Calculated properties

formula  symmetry  theory  result
CaIr2Al4  Pnma  DFT-r2SCAN  NN Ir–Al separation 2.49 Å; NN Ca–Al separation 3.00 Å
SrAg2Al  P63/mmc  DFT-r2SCAN  NN Ag–Al separation 2.69 Å; NN Sr–Ag separation 3.23 Å
CuSi₃Y₂  P6/mmm, no. 191  DFT-r2SCAN  NN Cu–Si separation 2.25 Å; NN Y–Si separation 3.06 Å
La3Rh4Sn2  C2/m  DFT-r2SCAN  NN Rh–Sn separation 2.67 Å; NN La–Rh separation 2.90 Å
Ag₅In  Amm2, no. 38  DFT-r2SCAN  NN Ag–Ag separation 2.87 Å; NN Ag–In separation 2.94 Å
platinum(IV) bromide  P2/c, no. 13  r2SCAN+rVV10  NN Pt–Br separation 2.45 Å
ClDyMoO₄  C2/m, no. 12  DFT-r2SCAN  NN Mo–O separation 1.74 Å; NN Dy–O separation 2.28 Å; NN Dy–Cl separation 2.70 Å
FeIn2Te4  I-42m  r2SCAN+rVV10  NN Fe–Te separation 2.63 Å; NN In–Te separation 2.81 Å
C₁₆H₁₄F₂N₂O₂  P-1, no. 2  r2SCAN+rVV10  NN H–N separation 1.02 Å; NN C–H separation 1.08 Å; NN C–O separation 1.23 Å; NN C–F separation 1.37 Å; NN C–C separation 1.39 Å
Ag₃GaSr₂  Pmm2, no. 25  DFT-r2SCAN  NN Ag–Ga separation 2.63 Å; NN Ag–Ag separation 2.78 Å; NN Sr–Ag separation 3.31 Å; NN Sr–Ga separation 3.35 Å
copper metaphosphate  C2/c, no. 15  r2SCAN+U  NN P–O separation 1.49 Å; NN Cu–O separation 1.91 Å
LiSbSe₄Tl₂  I-4, no. 82  r2SCAN+rVV10  NN Sb–Se separation 2.50 Å; NN Li–Se separation 2.51 Å; NN Tl–Se separation 3.20 Å